First-principles data

formula & symmetry & method & formation energy per atom [eV/atom] \\
\hline
Rb$_2$CaMgSb$_2$ & P$\bar{4}$m2 & PBEsol & -0.69 \\